Simulation summary

Q: What does PBEsol+DMFT give for NbPtSi (space group Pnma)?
A: The maximum long-time d-shell magnetic moment in the paramagnetic phase is 0.097 μB, the largest instantaneous d-shell moment m_inst is 1.741 μB and the ratio of the quasiparticle effective mass to the band mass is 1.096.

Task: estimate the PBEsol+DMFT result for LaNb2Si2C (space group P4/mmm).
Answer: maximum long-time d-shell magnetic moment in the paramagnetic phase 0.136 μB, largest instantaneous d-shell moment m_inst 1.697 μB and ratio of the quasiparticle effective mass to the band mass 1.095

Q: What does PBEsol+DMFT give for Rb2TiCl5 (space group P4/mmm)?
A: The maximum long-time d-shell magnetic moment in the paramagnetic phase is 0.987 μB and the largest instantaneous d-shell moment m_inst is 1.399 μB.

Task: estimate the PBEsol+DMFT result for MnRhCoAl (space group F-43m).
Answer: maximum long-time d-shell magnetic moment in the paramagnetic phase 3.547 μB and largest instantaneous d-shell moment m_inst 3.715 μB

Task: estimate the PBEsol+DMFT result for CrC (space group P63/mmc).
Answer: maximum long-time d-shell magnetic moment in the paramagnetic phase 0.254 μB, largest instantaneous d-shell moment m_inst 1.880 μB and ratio of the quasiparticle effective mass to the band mass 1.360

Q: What does PBEsol+DMFT give for Cr3Fe3N2 (space group P321) (superlattice with a 1 + 1 repeat)?
A: The maximum long-time d-shell magnetic moment in the paramagnetic phase is 1.086 μB, the largest instantaneous d-shell moment m_inst is 2.126 μB and the ratio of the quasiparticle effective mass to the band mass is 2.171.

Task: estimate the PBEsol+DMFT result for CoCuF4 (space group Cmmm) (1 + 1 superlattice).
Answer: maximum long-time d-shell magnetic moment in the paramagnetic phase 2.919 μB and largest instantaneous d-shell moment m_inst 2.933 μB

Q: What does PBEsol+DMFT give for MgMnMo2O8 (space group P2) (superlattice with a 1 + 1 repeat)?
A: The maximum long-time d-shell magnetic moment in the paramagnetic phase is 4.717 μB and the largest instantaneous d-shell moment m_inst is 4.748 μB.

Task: estimate the PBEsol+DMFT result for TiNbIr2SiGe (space group P3m1) (superlattice with a 1 + 1 repeat).
Answer: maximum long-time d-shell magnetic moment in the paramagnetic phase 0.121 μB, largest instantaneous d-shell moment m_inst 1.730 μB and ratio of the quasiparticle effective mass to the band mass 1.090

Task: estimate the PBEsol+DMFT result for a sheet of Ni3GaTe2 (two layers, turned 180°, Te over Ga).
Answer: maximum long-time d-shell magnetic moment in the paramagnetic phase 0.087 μB, largest instantaneous d-shell moment m_inst 0.997 μB and ratio of the quasiparticle effective mass to the band mass 1.312

Task: estimate the PBEsol+DMFT result for NbVTe4 (space group P-3m1) (superlattice with a 4 + 4 repeat).
Answer: maximum long-time d-shell magnetic moment in the paramagnetic phase 1.086 μB, largest instantaneous d-shell moment m_inst 2.172 μB and ratio of the quasiparticle effective mass to the band mass 1.690

Task: estimate the PBEsol+DMFT result for TiAlB4 (space group P6/mmm) (2 + 2 superlattice).
Answer: maximum long-time d-shell magnetic moment in the paramagnetic phase 0.008 μB, largest instantaneous d-shell moment m_inst 1.556 μB and ratio of the quasiparticle effective mass to the band mass 1.061

Q: What does PBEsol+DMFT give for NbRuCo (space group P63/mmc)?
A: The maximum long-time d-shell magnetic moment in the paramagnetic phase is 0.148 μB, the largest instantaneous d-shell moment m_inst is 1.724 μB and the ratio of the quasiparticle effective mass to the band mass is 1.244.

Task: estimate the PBEsol+DMFT result for CrFeCoRu (space group I-4m2) (superlattice with a 1 + 1 repeat).
Answer: maximum long-time d-shell magnetic moment in the paramagnetic phase 0.836 μB, largest instantaneous d-shell moment m_inst 2.053 μB and ratio of the quasiparticle effective mass to the band mass 1.712

Task: estimate the PBEsol+DMFT result for PdPbS (space group Pca21).
Answer: maximum long-time d-shell magnetic moment in the paramagnetic phase 0.006 μB, largest instantaneous d-shell moment m_inst 0.821 μB and ratio of the quasiparticle effective mass to the band mass 1.028

Task: estimate the PBEsol+DMFT result for Ni4SnBiSb2 (space group Pmm2) (superlattice with a 1 + 1 repeat).
Answer: maximum long-time d-shell magnetic moment in the paramagnetic phase 0.058 μB, largest instantaneous d-shell moment m_inst 0.969 μB and ratio of the quasiparticle effective mass to the band mass 1.242

Q: What does PBEsol+DMFT give for Ti3Sn (space group Pm-3n)?
A: The maximum long-time d-shell magnetic moment in the paramagnetic phase is 0.335 μB, the largest instantaneous d-shell moment m_inst is 1.698 μB and the ratio of the quasiparticle effective mass to the band mass is 1.348.

Task: estimate the PBEsol+DMFT result for ZrTiGe4 (space group Amm2).
Answer: maximum long-time d-shell magnetic moment in the paramagnetic phase 0.110 μB, largest instantaneous d-shell moment m_inst 1.628 μB and ratio of the quasiparticle effective mass to the band mass 1.070

Task: estimate the PBEsol+DMFT result for CoSn2 (space group I4/mcm).
Answer: maximum long-time d-shell magnetic moment in the paramagnetic phase 0.165 μB, largest instantaneous d-shell moment m_inst 1.393 μB and ratio of the quasiparticle effective mass to the band mass 1.356

Task: estimate the PBEsol+DMFT result for Ni4Au (space group Immm).
Answer: maximum long-time d-shell magnetic moment in the paramagnetic phase 0.359 μB, largest instantaneous d-shell moment m_inst 1.037 μB and ratio of the quasiparticle effective mass to the band mass 2.478

Task: estimate the PBEsol+DMFT result for Zr2Mn2Co2SnPb (space group P-4m2) (superlattice with a 1 + 1 repeat) (remark: not the ground state; doubtful: the result may owe much to the strain of another method's geometry).
Answer: maximum long-time d-shell magnetic moment in the paramagnetic phase 2.914 μB and largest instantaneous d-shell moment m_inst 3.178 μB

Task: estimate the PBEsol+DMFT result for ScPd (space group Pm-3m).
Answer: maximum long-time d-shell magnetic moment in the paramagnetic phase 0.015 μB, largest instantaneous d-shell moment m_inst 0.745 μB and ratio of the quasiparticle effective mass to the band mass 1.006

Q: What does PBEsol+DMFT give for V2Ni3Pd3 (space group Pmmn) (superlattice with a 2 + 2 repeat)?
A: The maximum long-time d-shell magnetic moment in the paramagnetic phase is 0.729 μB, the largest instantaneous d-shell moment m_inst is 2.081 μB and the ratio of the quasiparticle effective mass to the band mass is 1.552.

Task: estimate the PBEsol+DMFT result for SrNiSnGe2 (space group I4mm).
Answer: maximum long-time d-shell magnetic moment in the paramagnetic phase 0.041 μB, largest instantaneous d-shell moment m_inst 0.966 μB and ratio of the quasiparticle effective mass to the band mass 1.087